Computed values

quartz (silicon dioxide) in P3₂21, Cu_Si defect, charge -1, spin 1, about C2 symmetry, nucleus: O with 2 Si at 1.60 to 1.62 Å, 4.33 Å from the atom with the most spin, mean of 2 alike | r2SCAN on HSE06 geometries | ¹⁷O CQ: -5.18 MHz | ∫(ρ↑ − ρ↓) dV over the atom's Voronoi cell: 0.010 electrons
H-covered AlN(0001), reaction GaCH3(g) → GaCH3* (adsorption of a growth species), H on three top atoms in four, 1.00 nm² cell | ωB97M-V//r2SCAN+rVV10 (remark: not checked against measurements) | energy change on adsorption ΔE: -2.64 eV
2-atom Ru cluster on bare C54-TiSi2(001), lowest form found, including any reaction with the surface | r2SCAN+rVV10 (remark: this method missed its lab check; may include a change of the surface itself; it reacts with the surface, and a lower structure may well be missing; the thin slab distorts; the surface is metastable, as it has a lower form) | energy gain per atom on clustering of isolated adatoms (positive if clustering is favourable): -0.64 eV | energy per atom relative to the bulk metal: -0.15 eV | per-atom atomization energy of the supported cluster, to free atoms and the bare surface: 6.82 eV
HCN adspecies on the Si termination of tetragonal MoSi₂(112) | r2SCAN+rVV10//rev-vdW-DF2 (remark: the same calculation in rev-vdW-DF2 missed its lab check on binding energies; the surface itself rearranges) | adsorption Gibbs free energy ΔG_ads(T, p) at T = 200 °C and p = 10 Pa, harmonic approximation: -0.51 eV | adsorption Gibbs free energy ΔG_ads(T, p) at T = 300 °C and p = 10 Pa, harmonic approximation: -0.24 eV | adsorption Gibbs free energy ΔG_ads(T, p) at T = 400 °C and p = 10 Pa, harmonic approximation: 0.02 eV
monoclinic HfO2, Tc on Hf's site, net spin 3 μB at charge 0 and 2 μB at charge -1 | HISS (remark: this method missed its lab check) | acceptor ionization energy (0/−): 4.35 eV | transition level ε(0/−) measured down from the CBM: 2.23 eV
β-Si₃N₄(0001) terminated with 6.0 OH nm⁻² and 6.0 NH nm⁻², ordered monolayer of the silanetriol C8H20O3Si (O-H* + R-Si(OH)3 → O-Si(OH)2R* + H2O, R = octyl) | optB88-vdW on rev-vdW-DF2 geometries (remark: this kind of calculation missed its lab check; the silanes aren't cross-linked) | optimal packing density in terms of energy per molecule, comparing 2 and 4: 2.00 molecules/nm²
Al₃Sc (scandium trialuminide) in Pm3̄m, Ni_Al defect, rich limits set by the pure elements or spontaneous vacancies, ignoring other compounds | optB86b-vdW on r2SCAN geometries (remark: not checked against measurements) | Ni impurity formation energy in the Al-rich limit, referenced to bulk Ni: -0.29 eV | Ni impurity formation energy in the Sc-rich limit, referenced to bulk Ni: -0.93 eV
AlH(N(CH₃)₂)* → AlH* + N(CH₃)₂* on the Mo(110) surface | r2SCAN+rVV10//rev-vdW-DF2 (remark: this method puts whole depositions too far uphill; a bond is so stretched that an adsorbate may be little more than its pieces) | reaction energy E_rxn, non-interacting separate adsorbates: 0.01 eV
low-density a-InGaZnO₄ (ρ = 5.24 g/cm³), In atom (with a share of the trapped electrons; neighbours O at 2.07, 2.22 and 2.26 Å; nearest metal In at 2.81 Å; 4.02 Å from the defect) at an O vacancy holding one H (charge -1; as H on metal; the missing O was bonded to 2 Ga and 1 Zn; nearest metals Ga at 1.8 Å, Zn at 2.0 Å, Ga at 2.8 Å, Zn at 3.1 Å and Zn at 3.6 Å) | r2SCAN (remark: such values missed their lab check, which had only other elements; a learned potential made the glass; it may ionize in a larger cell; metals trap two of the electrons, and in HSE06 such forms are almost never as stable as charge +1) | ¹¹⁵In C_Q: -338 MHz | ηQ: 0.32
Os in P63/mmc | RPBE (remark: not checked against measurements) | total EPC strength λ: 0.433 | λtr along the a axis: 0.503 | transport electron-phonon coupling strength λtr for current along c: 0.466 | logarithmic mean phonon energy, ω_log: 18.9 meV; vs measured: electron–phonon coupling constant = 0.4
Cl⁻ + IrBr₃⁺ ion-pair channel of gas-phase IrClBr₃ under electron impact | r2SCAN-D4//ωB97X-D3(BJ) (remark: not checked against measurements; a ground state's spin is unsure) | thermochemical threshold at 0 K: 7.70 eV
MoP (molybdenum phosphide) in P6̄m2, free-standing 0.48 nm thick (0001) film, 3 atomic layers, both faces P-terminated | PBEsol + non-self-consistent spin-orbit coupling on rescaled r2SCAN geometries (remark: a lower magnetic state may have been missed) | DOS at EF: 1.24 states/(eV atom)
pristine Cu(111), methanethiol adsorbed, 0.88 nm² cell, gas at 10 Pa | transition-state theory on optB88-vdW//r2SCAN+rVV10 (remark: not checked against measurements) | log10 of the equilibrium site occupancy (fraction of sites) by the intact molecule at 250 °C, neglecting reactions: -5.6
zinc blende Si₀.₅Ge₀.₅ in F4̄3m, (Hᵢ–B_Ge) defect complex, an ordered alloy, charge -1, spin 1/2, about C3v symmetry, nucleus: H with 1 B at 1.32 Å and 1 Si at 1.75 Å, part of the defect, 1.75 Å from the atom with the most spin | PBEsol on HSE06 geometries (remark: this charge is never the stable one; probably depends on the cell's size) | isotropic component of the ¹H hyperfine tensor: -7.49 MHz | electron–nuclear dipolar coupling A_dip of ¹H (A∥ = A_iso + 2A_dip): 9.07 MHz | ∫(ρ↑ − ρ↓) dV over the atom's Voronoi cell: 0.050 electrons
SiH₂OC(CH₃)(CHC(CH₃)(O))* on Ru(101̄5) | optB88-vdW//rev-vdW-DF2 (remark: the same calculation in rev-vdW-DF2 missed its lab check; some starts fell apart, so it may be short-lived) | formation energy relative to CH₄(g), H₂O(g), SiH₄(g) and H₂(g): 0.88 eV
fluorine incorporated in place of oxygen in an amorphous In-Ga-O network (In-to-Ga ratio of 1 to 1), at an O site originally bonded to Ga at 1.88 Å, Ga at 1.93 Å, In at 2.17 Å | HISS (remark: a learned potential made the glass; not checked against measurements; one site in one model; includes a lasting rearrangement of the glass) | transition level ε(+/−) measured down from the CBM: -0.83 eV
V₃GeC in Cmcm, r2SCAN structure, axes a < c < b | PBEsol | Sharvin conductance per unit area through the (001) plane: 0.641 ×10¹⁵ S/m² | Sharvin conductance per unit area through the (100) plane: 0.388 ×10¹⁵ S/m² | Sharvin conductance per unit area through the (010) plane: 0.403 ×10¹⁵ S/m² | Sharvin conductance per unit area through the (110) plane: 0.394 ×10¹⁵ S/m² | Sharvin conductance per unit area through the (101) plane: 0.466 ×10¹⁵ S/m² | Sharvin conductance per unit area through the (011) plane: 0.603 ×10¹⁵ S/m²
amorphous In-Ga oxide (In:Ga = 1:5), 13 non-hydroxyl O atoms (those within 4 Å of the defect) at interstitial H (charge -1; as a hydroxyl; nearest metals Ga at 2.5 Å, In at 2.6 Å, Ga at 2.7 Å, Ga at 3.0 Å and Ga at 3.1 Å) | r2SCAN (remark: not checked against measurements; a learned potential made the glass; metals trap two of the electrons, and in HSE06 such forms are almost never as stable as charge +1; without the cell's charged background, about 0.2 eV higher per unit of positive charge) | mean initial-state O 1s core-level shift (CLS) in binding energy vs. the same atoms without the defect: -0.12 eV
BaZnGe in P6₃/mmc, r2SCAN structure | PBEsol + Boltzmann transport with a constant relaxation time (remark: the same calculation in r2SCAN missed its lab check on Hall coefficients for a constant mean free path; the mean Hall coefficient's sign depends on the scattering that is assumed; so anisotropic that a polycrystal's value can lie far from the mean) | weak-field ordinary Hall coefficient at 295 K with the magnetic field along the a axis: -8.15 ×10⁻¹⁰ m³/C | low-field ordinary RH (295 K, H ∥ c): 58.0 ×10⁻¹⁰ m³/C | ordinary Hall coefficient R0 in the weak-field limit at 295 K, averaged over directions (negative for electron-like carriers): 13.9 ×10⁻¹⁰ m³/C
180° wall between polar domains on the (101̄0) plane of wurtzite Al₀.₈₃₃Mg₀.₀₈₃Zr₀.₀₈₃N, the zigzag inversion boundary IDB*, one random arrangement of 216 sites | r2SCAN on r2SCAN+rVV10 geometries (remark: not checked against measurements) | domain wall energy density: 200 mJ/m²
amorphous multicomponent oxide with In, Ga and Zn cations in a mole ratio of 2:3:1, metal with a share of the trapped electrons at interstitial H (charge -1; with two electrons trapped on metals) | LAK ΔSCF on r2SCAN geometries (remark: not checked against measurements; a learned potential made the glass; without the cell's charged background, about 0.2 eV higher per unit of positive charge; most sites may ionize in a larger cell; some sites include a lasting rearrangement of the glass; most sites are probably less stable than at charge +1) | mean In 3d core-level binding-energy shift over 7 In sites (relative to the In mean in the defect-free film): -0.58 eV | ΔEB(In 3d) relative to the In average in the defect-free film (minimum of 7 In sites): -1.18 eV | In 3d BE shift vs. the defect-free film's In mean (highest of 7 sites occupied by In): -0.36 eV
graphite cut parallel to the (0001) plane, one impact of a neutral 14 eV Ar atom, incident at 60° from the normal, on a line that passes 1.79 Å from C at the top and 1.37 Å from C at the top, slab at 0 K, at the moment of the greatest force on the projectile | r2SCAN molecular dynamics (remark: one trajectory, not a mean) | net force on the projectile: 7.8 eV/Å | distance r from the incident particle to the nearest C atom: 2.18 Å | projectile depth coordinate measured from the host's highest atom (positive into the solid): -1.97 Å | E_kin,proj: 10.60 eV
orthorhombic HfO2(100) on amorphous Al2O3, Al atom (bonded to 6 O at 1.91 to 2.01 Å; 1.0 Å into the amorphous Al2O3 from the interface) in a stack | r2SCAN ΔSCF on HSE06 geometries (remark: atoms' shifts narrowly missed their lab check; one small model of the interface; the frozen core made Al's shifts 12% off in test molecules) | ΔEB(Al 2p) referenced to the average line position inside the a-Al₂O₃ layer: 0.32 eV
gas-phase dissociative ionization e⁻ + TaCl4(acac) → TaCl4⁺ + acac + 2 e⁻, acac: acetylacetonato | ωB97M-V//ωB97X-D3(BJ) (remark: not checked against measurements) | thermochemical threshold at 0 K: 11.50 eV